{"compound": "GaAs(110) (bare)", "system": "gain peak (mostly the antisymmetric C-H stretch of CH3 bonded to N) in the infrared difference spectrum (after less before, reacting groups only, field normal to the surface, 20 cm-1 line width) of the step SiMe3(NMe2) → SiMe3* + NMe2*, lateral cell size 1.4 nm²", "method": "r2SCAN+rVV10", "remark": "the product may have lower forms", "harmonic vibrational frequency [1/cm]": 2948}
{"compound": "gaseous OAc", "system": "name: the neutral radical of the acetato ligand", "method": "binary-encounter-Bethe (BEB) theory on G0W0 levels//ωB97X-D3(BJ)", "remark": "not checked against measurements", "total ionization cross section at an incident electron energy of 100 eV [Å²]": 7.45, "total ionization cross section at an incident electron energy of 200 eV [Å²]": 6.32, "total ionization cross section at an incident electron energy of 500 eV [Å²]": 3.90, "total ionization cross section at an incident electron energy of 1000 eV [Å²]": 2.42}
{"compound": "gas-phase abstraction ScCp2Cl + SiCl3 → ScCp2 + SiCl4", "method": "ωB97X-D3(BJ)", "entropy of activation at 298 K and 1 bar (doublet pathway, from separated reactants) [J/(mol K)]": -202.8, "change in zero-point energy on going from the free reactants to the doublet transition state [kJ mol⁻¹]": 4.1}
{"compound": "Si vacancy near the interface of nitrided SiO2 on the polar faces of 4H-SiC", "system": "5.8 Å into the 4H-SiC from interface 1, the Si face, (0001), of 4H-SiC against nitrided SiO2, at a site bonded to 4 C", "method": "HISS", "remark": "one site in one model; the defect moves or rebonds away from this site; includes a wider rearrangement of the stack; the same calculation in HSE06 missed its lab check", "effective electron correlation energy, U_eff, of the defect in charge state +1 [eV]": 0.75, "effective electron correlation energy, U_eff, of the defect in charge state 0 [eV]": -0.03}
{"compound": "β-Si3N4(0001) terminated with 6.0 NH2/nm² and 6.0 NH/nm²", "system": "etch step (*N)SiF3 + HF(g) + HF(g) → *NH + HF(g) + SiF4(g) (HF breaking the last Si-N back bond, with a second HF as the proton's relay; once the site has reacted with 2 HF; the site also has a dative bond), lateral cell area of 1.50 nm²", "method": "r2SCAN+rVV10", "remark": "the reference surface relaxed to a lower form; the saddle covers only a later part of the step", "ZPE correction to ETS (referenced to separated reactants) [eV]": 0.14}
{"compound": "bond cleavage in CH3OH* to yield CH2OH* and H* on Ru(0001) with an acetylacetonate adlayer of 2.5 ligands nm⁻²", "system": "1.59 nm² cell, acac: acetylacetonate", "method": "r2SCAN+rVV10//rev-vdW-DF2", "remark": "the same calculation in rev-vdW-DF2 missed its lab check on clean surfaces' barriers; the barrier may be too high, as the path starts above the reactants' lowest state", "Ea from the adsorbed reactant [eV]": 1.29, "reverse activation energy relative to the separately adsorbed products [eV]": 1.27, "Ea,app (from the gas-phase reactant) [eV]": 0.28}
{"compound": "ZnTe (F-43m) with P on 1.56% of the Te sites (2.8×10²⁰ cm⁻³)", "system": "periodic array of neutral dopants, at the undoped r2SCAN+rVV10 lattice, no spin-orbit coupling", "method": "TASK on r2SCAN geometries", "remark": "not checked against measurements", "free-hole density normalized to the dopant density (p/N_dop)": 1}
{"compound": "cubic Al1 Mo3", "space_group": "No. 223", "system": "vacancy-mediated Li diffusion, substituting for Mo, as a complex with a vacant Mo site", "method": "r²SCAN", "remark": "not checked against measurements", "impurity–vacancy binding energy (positive if attractive) [eV]": 0.76}
{"compound": "amorphous In-Zn oxide (In:Zn = 1:1)", "system": "metal atom (of those within 4 Å) whose 1s level changes most at interstitial H (charge +1)", "method": "LAK on r2SCAN geometries", "remark": "such values missed their lab check; a learned potential made the glass; some sites aren't minima in HSE06; some sites include a lasting rearrangement of the glass", "magnitude of the ⁶⁷Zn quadrupole coupling constant C_Q, averaged over 14 sites where the metal is Zn [MHz]": 28.2, "smallest magnitude of C_Q = e²qQ/h for ⁶⁷Zn among 14 sites where the species is Zn [MHz]": 10.7, "upper end of the range of ⁶⁷Zn C_Q magnitudes across 14 sites occupied by zinc [MHz]": 54.8, "spread (1 s.d.) in the absolute value of the nuclear quadrupole coupling constant C_Q of ⁶⁷Zn among 14 sites where the atom is zinc [MHz]": 12.9}
{"compound": "4H-SiC", "space_group": "P63mc", "system": "N on C's site next to O on C's site, on the hexagonal site of C and the quasi-cubic site of C, net spin 1 μB at charge 0 and 0 μB at charge -1, in a metastable form at charge 0", "method": "HISS", "remark": "one charge is never the lowest (negative U); it has rearranged away from the named sites; one vibration describes it poorly; from an extrapolated curve; such barriers missed their lab check, and real ones can be far lower", "Marcus activation energy for electron capture by the defect in charge state 0 [eV]": 0.02, "non-radiative hole-capture barrier by Marcus theory, starting from charge state -1 [eV]": 1.22}
{"compound": "amorphous Ga-Zn oxide (Ga:Zn = 1:2)", "system": "Zn atom (bonded to 4 O; 3.72 Å from the defect) at an O vacancy (charge 0; the missing O was bonded to 1 Ga and 2 Zn; nearest metals Zn at 1.3 Å, Ga at 1.6 Å, Zn at 2.2 Å, Zn at 3.4 Å and Ga at 3.4 Å)", "method": "LAK on r2SCAN geometries", "remark": "such values missed their lab check; a learned potential made the glass", "⁶⁷Zn quadrupole coupling C_Q (eQV_zz/h) [MHz]": 32.6}
{"compound": "InAlP2 (P-4m2) containing 1.4×10²¹ Sn atoms/cm³ in place of 12.5% of the In atoms", "system": "neutral dopants arranged periodically in an ordered alloy, fixed undoped r2SCAN cell, without spin-orbit interaction", "method": "LAK on r2SCAN geometries", "remark": "not checked against measurements; its carriers are neither clearly free nor bound", "net magnetic moment per dopant [μB]": 0.81, "Sn magnetic moment [μB]": 0.13, "magnetic moment on the nearest neighbors of Sn [μB]": 0.22}
{"compound": "hexagonal GaN", "system": "Mn_{Ga}-Li_{Ga} associate, charge -2, spin 2, about Cs symmetry, nucleus: Ga with 4 N at 1.92 to 1.96 Å, 3.2 Å from the atom with the most spin, mean of 2 alike", "method": "DD-PBE0 on HSE06 geometries", "CQ(⁶⁹Ga) [MHz]": -6.17, "site spin magnetisation (Voronoi-cell integration) [electrons]": 0.011}
{"compound": "Sn at the Rh/β-Si3N4 coincidence phase boundary, (111) plane of Rh against (0001) plane of β-Si3N4", "system": "solute at an Rh site, 0.9 Å from the interface plane, 1.56 nm² of interface per solute atom, matching 25:3 surface unit cells, rotated 30°, Si3N4 at 2% and 2% strain", "method": "r²SCAN", "remark": "not checked against measurements; an idealized interface, with no sites tried inside the Si3N4", "energy of the segregated solute minus that of the solute on a substitutional site in bulk Rh [eV]": -0.52}
{"compound": "amorphous 4:1:1 indium-gallium-zinc oxide", "system": "In atom (bonded to 5 O; to 6 O without the defect; 2.55 Å from the defect) at an O vacancy with one H 2.6 Å away (charge -1; as H on metal; the missing O was bonded to 3 In and 1 Zn; the metals nearest to the vacant site are Ga at 1.7 Å, In at 1.7 Å, In at 2.5 Å, In at 2.9 Å and Zn at 3.2 Å)", "method": "r²SCAN", "remark": "such values missed their lab check, which had only other elements; a learned potential made the glass; metals trap two of the electrons, and in HSE06 such forms are almost never as stable as charge +1", "¹¹⁵In C_Q [MHz]": 401, "electric field gradient asymmetry parameter": 0.48}
{"compound": "w-AlN", "system": "Ir_{Al}, charge -2, spin 1, about C3v symmetry, nucleus: N with 4 Al at 1.87 to 1.92 Å, 3.44 Å from the atom with the most spin, mean of 6 alike", "method": "HSE06", "¹⁴N isotropic hyperfine coupling constant [MHz]": 0.82, "axial part b of the ¹⁴N hyperfine interaction (A∥ = a_iso + 2b) [MHz]": 0.28, "¹⁴N NQCC [MHz]": -0.15, "asymmetry parameter η": 0.23, "site spin magnetisation (Voronoi-cell integration) [electrons]": 0.010, "local s-channel spin population (PAW-sphere projection) [electrons]": 0.001}
{"compound": "tetragonal rutile SnO2", "system": "Au_{Sn}, charge 0, spin 1/2, about C2h symmetry, nucleus: Au with 6 O at 2.01 to 2.20 Å, part of the defect and with the most spin", "method": "HSE06", "site spin magnetisation (Voronoi-cell integration) [electrons]": 0.417, "local s-channel spin population (PAW-sphere projection) [electrons]": -0.004, "p contribution to the site's PAW-sphere spin magnetisation [electrons]": -0.011, "d-orbital spin population in the atom's PAW sphere [electrons]": 0.422}
{"compound": "Si,Ce-codoped polar orthorhombic ZrO2 (Pca2₁) with 3.12% Si and 3.12% Ce on the cation sites", "system": "zero external stress, one Zr30SiCeO64 SQS supercell, one domain, index 1 for the long axis and 3 for the polar axis, pointing along P relative to fluorite", "method": "PBEsol", "remark": "not checked against measurements", "piezoelectric stress coefficient e33 [C/m2]": -1.72, "piezoelectric stress coefficient e31 [C/m2]": -1.72, "piezoelectric stress coefficient e32 [C/m2]": -1.85, "piezoelectric stress coefficient e15 [C/m2]": -0.29, "piezoelectric stress coefficient e24 [C/m2]": 0.95}
{"compound": "amorphous InGaZnO4 with 6.9 OH per nm²", "system": "band of the umbrella of CH3 bonded to C (mixed with the wag of CH2 bonded to C and N; 2 modes per cell) at the reacting site before the step O-H* + O-SiH2(NEt2)* → (O)2SiH2* + HNEt2 (earlier: SiH2(NEt2)2 binds at O-H and loses NEt2 as HNEt2), 1.2 nm² cell", "method": "PBEsol", "remark": "not checked against measurements; one small patch, and a learned potential made the glass; rough, from few k-points", "in-plane IR intensity per cell (x + y) [km/mol]": 23}
{"compound": "beta-Ga2O3", "space_group": "No. 12", "system": "Mg_{Ga}-In_{Ga} associate, charge -1, on the Ga site with 6 O at 1.94 to 2.07 Å, atom: O with 2 Ga at 1.84 to 2.01 Å, 1 Mg at 2.07 Å and 1 In at 2.17 Å, 2.1 Å from the defect", "method": "r2SCAN ΔSCF", "remark": "such values missed their lab check", "oxygen 1s core-electron binding energy minus its value at the same site in the defect-free lattice [eV]": -0.71, "O 1s BE shift referenced to the mean over O sites in the pristine host [eV]": -0.61, "O 1s BE shift due to initial-state effects, relative to the same lattice site in the pristine bulk [eV]": -0.87, "ΔEB(O 1s) due to final-state effects (vs. the same site in the pristine host) [eV]": 0.16}
{"compound": "aqueous conversion of [Pb(C6H4O7)(H2O)]²⁻ (distorted seesaw, singlet, ligand bound by 1 alcohol O and 2 carboxyl O) to [Pb(C6H4O7)]²⁻ (trigonal pyramidal, singlet, ligand bound by 1 alcohol O and 2 carboxyl O)", "system": "balanced by liquid water; ligand, in any protonation state: citrate", "method": "PBE0-D3(BJ)/SMD//B3LYP-D4 with no outer waters", "remark": "not checked against measurements", "change in standard Gibbs free energy at 25 °C [kJ mol⁻¹]": -3.5}
{"compound": "intermediate of the gas-phase ligand exchange NbCp(CO)4 + AlH3 → NbH(CO)4 + AlH2Cp", "system": "total spin 0, having both the existing and the new bonds", "method": "r2SCAN-D4//ωB97X-D3(BJ)", "remark": "not checked against measurements", "enthalpy relative to the separated reactants at 298 K [kJ mol⁻¹]": 18.7}
{"compound": "Zn-doped monoclinic Hf0.5Zr0.5O2 (P21/c) with Zn on 3.12% of cation sites and charge-compensating vacancies on 1.56% of O sites", "system": "on a (111) polar-phase template at +2% epitaxial strain, in its own energetically favored orientation, one Zr16Hf15ZnO63 quasirandom configuration", "method": "r2SCAN+rVV10", "remark": "not checked against measurements", "short lattice constant of the pseudocubic cell [Å]": 4.961, "middle pseudocubic lattice parameter [Å]": 5.113, "length of the longest pseudocubic cell edge [Å]": 5.318}
{"compound": "tetragonal Hf1 O4 Si1", "space_group": "No. 141", "system": "Si_{Hf}-F_{O} associate, charge 0, spin 1/2, about C1 symmetry, nucleus: O with 2 Si at 1.66 to 1.70 Å and 1 Hf at 2.30 Å, 1.7 Å from the atom with the most spin", "method": "HSE06", "¹⁷O Fermi contact term [MHz]": -55.8, "electron–nuclear dipolar coupling constant T for ¹⁷O (A∥ = A_iso + 2T) [MHz]": -7.30, "¹⁷O NQCC [MHz]": -4.99, "asymmetry parameter η": 0.65, "site spin magnetisation (Voronoi-cell integration) [electrons]": 0.043, "local s-channel spin population (PAW-sphere projection) [electrons]": 0.006}